Computed values

* ordered Ba₀.₈Sr₀.₂SnO₃ [P4/mmm]: DFT-r2SCAN density 7.00 g/cm³, energy above competing phases 7 meV/atom, cohesive energy 5.21 eV/atom
* Bi₂OsO₆ [C2/c]: DFT-r2SCAN bulk modulus 104 GPa
* Co₃Al₂B₂ [Cmmm]: DFT-PBEsol mean surface energy of the equilibrium shape 2.033 J/m², share of the equilibrium shape on its main form of face 41 %, flatness of the equilibrium shape 1.04, elongation of the equilibrium shape 1.08, sphericity of the equilibrium shape 0.93, formation energy of a 5 nm particle -0.297 eV per atom
* BaTm2Te4 [Pnma]: DD-r²SCANH (remark: 4f levels left out) calculated band gap 1.73 eV
* ordered NiGe₀.₅Si₀.₅ [P2₁/m]: DFT-r2SCAN formation energy -0.36 eV per atom
* ZrTe₂S(1 0 -2) surface [P2₁/m]: rev-vdW-DF2 work function 4.83 eV
* HfTaN₂(1 1 0) surface [P4/mmm]: DFT-r2SCAN surface energy 1.38 J/m²
* TiGeO₄ [I4₁md]: r²SCAN+rVV10 bulk modulus 248 GPa
* Sr₅Ta₄O₁₅ [P-3c1]: DFT-r2SCAN shear modulus 66 GPa, Young's modulus 170 GPa
* CuHf₆N₄ [R-3m]: DFT-r2SCAN formation energy -1.41 eV per atom
* cubic thallium monoiodide(2 2 1) surface: r²SCAN+rVV10 surface energy 0.27 J/m²
* magnesium diselenite [Pbcn]: DFT-r2SCAN shear modulus 38 GPa, Young's modulus 96 GPa
* Ruddlesden–Popper Sr₄Ru₃O₁₀(1 0 0) surface [Cmce]: DFT-r2SCAN surface energy 0.71 J/m²
* Y₃Zn₁₁ [Immm]: DFT-r2SCAN shear modulus 42 GPa, Young's modulus 107 GPa
* ThGe2 [Cmcm]: DFT-r2SCAN calculated band gap 0.00 eV
* Ca₂AlF₇(0 1 0) surface [Pnma]: DFT-r2SCAN ionization potential 9.21 eV
* Zr5Al2C3 [R-3m], compare: mixture: LDA against the same mixture relaxed again energy in LDA above the mixture of its competing phases 13 meV per atom
* AgAlGeSe₄ [I-4]: DFT-r2SCAN electronic permittivity by r2SCAN 7.02
* BiSc₁₆In₁₅O₄₈ [R3]: r²SCANh net magnetic moment 0.00 μB per atom
* high quartz (silicon(IV) oxide), B_Si defect: the study of a defect (r²SCAN, against HSE06's band edges, with one trapped carrier's self-interaction removed) defect's formation energy in mid-gap, under the growth that favours it 0.92 eV
* Ti₃Cd₃O(1 1 0) surface [Fd-3m]: r²SCAN+rVV10 surface energy 1.27 J/m²
* ThPt2Ge2 [P4/nmm], (112) surface: DFT-r2SCAN work function 4.06 eV
* Bi₄Nb₂O₁₁ [P-1]: DFT-r2SCAN shear modulus 42 GPa, Young's modulus 106 GPa
* rubidium lanthanum tungstate(1 1 0) surface [C2/m]: HSE06, with the vacuum from r²SCAN+rVV10 ionisation energy by HSE06 7.01 eV, electron affinity by HSE06 at the most stable face 1.78 eV
* SnMo₇(P₂O₇)₈ [P-1]: r²SCAN+U density 3.48 g/cm³, energy above competing phases 5 meV/atom
* KErTe₂ [R-3m]: DFT-r2SCAN density 5.47 g/cm³, energy above competing phases -149 meV/atom
* LiSrP(10-10) surface [P6₃/mmc]: DFT-r2SCAN surface energy 0.83 J/m²
* BiAuO₂ [P6₃/mmc]: DFT-r2SCAN density 10.26 g/cm³, energy above competing phases 218 meV/atom, cohesive energy 3.50 eV/atom
* CrICl₂ [C2/m]: r²SCAN+U+rVV10 density 3.92 g/cm³, energy above competing phases 9 meV/atom
* Sr5O4 [I4/m], (310) surface: DFT-r2SCAN surface energy 0.44 J/m²
* BaLaCuSe₃ [Pnma], neutral V_Se defect: r²SCAN+rVV10 change of the net moment by a vacancy 0.00 μB
* Cd₃BeS₄ [I-42m]: G0W0@r²SCAN calculated excess of the least direct gap over the band gap by G0W0, before the exciton 0.00 eV